Simulation summary

monoclinic IrPtSi2 in P21/m, (010) surface plane, 8.9 Å thick by PBEsol -> density of states N(E) averaged over approximately EF ± 0.2 eV 0.428 states/eV per atom
rhombohedral CNZr2 in R-3m, (10-10) surface plane, 3.8 Å thick by PBEsol -> density of states N(E) averaged over approximately EF ± 0.2 eV 0.386 states/eV per atom
orthorhombic LaMnSi2 in Cmcm by r2SCAN+rVV10 -> density of states N(E) averaged over approximately EF ± 0.2 eV 0.308 states/eV per atom, spin polarisation of the electronic states near the Fermi level -3.16 %, max. atomic spin moment ms 2.238 Bohr magnetons [experiment: ordered moment = 2.07 μB (TbFeSi2 type, for Mn, neutron diffraction)]
HfTa3 in Cmmm, (010) surface, 9.5 Å film by PBEsol -> density of states N(E) averaged over approximately EF ± 0.2 eV 1.542 states/eV per atom
rhombohedral AsGe2V in R3m by rev-vdW-DF2 -> density of states N(E) averaged over approximately EF ± 0.2 eV 0.640 states/eV per atom, average electron speed at the Fermi level 2.758 10⁵ m/s
Mo2As2O in R-3m, (0001) surface, 6.3 Å film by PBEsol -> density of states N(E) averaged over approximately EF ± 0.2 eV 1.014 states/eV per atom
In2BP2As in I-4m2 by PBE (remark: doubtful) -> density of states N(E) averaged over approximately EF ± 0.2 eV 0.063 states/eV per atom
MoP2 in C2/m, (100) surface, 14.7 Å film by PBE -> density of states N(E) averaged over approximately EF ± 0.2 eV 0.334 states/eV per atom
beta-brass (CuZn) in Pm-3m by PBE -> density of states N(E) averaged over approximately EF ± 0.2 eV 0.252 states/eV per atom, average electron speed at the Fermi level 12.84 10⁵ m/s
orthorhombic FeNbO4 in Cmmm, (100) surface plane, 13.0 Å thick by PBEsol (remark: not the ground state) -> density of states N(E) averaged over approximately EF ± 0.2 eV 0.467 states/eV per atom, spin polarisation of the electronic states near the Fermi level -57.87 %, max. atomic spin moment ms 3.795 Bohr magnetons
TiTaSi2 in Immm, (100) surface, 5.4 Å film by PBE (remark: doubtful) -> density of states N(E) averaged over approximately EF ± 0.2 eV 0.832 states/eV per atom
Ag2InSn, (010) film, about 10 Å thick (on the ordered crystal's own axes), with Sb for the outermost In by r2SCAN (remark: doubtful) -> density of states N(E) averaged over approximately EF ± 0.2 eV 0.311 states/eV per atom
TiAl4, (100) film, about 11 Å thick ({210} on the underlying cubic axes), with Ru for the outermost Al by AM05 -> density of states N(E) averaged over approximately EF ± 0.2 eV 0.716 states/eV per atom
orthorhombic PdPtSn8 in C222, (100) surface plane, 13.1 Å thick by PBE -> density of states N(E) averaged over approximately EF ± 0.2 eV 0.517 states/eV per atom
Hf2Ni3Si4 in Cmce, (110) surface, 9.6 Å film by r2SCAN -> density of states N(E) averaged over approximately EF ± 0.2 eV 0.401 states/eV per atom
orthorhombic O4TiV in Cmmm by LDA -> density of states N(E) averaged over approximately EF ± 0.2 eV 0.477 states/eV per atom, spin polarisation of the electronic states near the Fermi level 81.17 %, max. atomic spin moment ms 0.674 Bohr magnetons
monoclinic MnSb4 in C2/m by RPBE -> density of states N(E) averaged over approximately EF ± 0.2 eV 0.524 states/eV per atom, spin polarisation of the electronic states near the Fermi level -20.74 %, max. atomic spin moment ms 2.832 Bohr magnetons
CuNi, thin film exposing the (101) face, approximately 8 Å thick, {111} in cubic notation, with silver replacing the outermost copper by PBE (remark: doubtful) -> density of states N(E) averaged over approximately EF ± 0.2 eV 1.220 states/eV per atom
CaIn in I4/mmm by PBEsol -> density of states N(E) averaged over approximately EF ± 0.2 eV 0.416 states/eV per atom
trigonal CHfW in P3m1 by LDA -> density of states N(E) averaged over approximately EF ± 0.2 eV 0.415 states/eV per atom, average electron speed at the Fermi level 2.237 10⁵ m/s
Zr2Fe in I4/mcm, (101) surface, 6.3 Å film by BLYP -> density of states N(E) averaged over approximately EF ± 0.2 eV 1.360 states/eV per atom
orthorhombic HfMo in Cmmm, (010) surface plane, 7.4 Å thick by PBE -> density of states N(E) averaged over approximately EF ± 0.2 eV 1.305 states/eV per atom
cubic NiPtSi in F-43m by PBE -> density of states N(E) averaged over approximately EF ± 0.2 eV 0.547 states/eV per atom, average electron speed at the Fermi level 5.405 10⁵ m/s
tetragonal AlCoNiTi in P4mm, (110) surface plane, 4.1 Å thick by r2SCAN -> density of states N(E) averaged over approximately EF ± 0.2 eV 0.722 states/eV per atom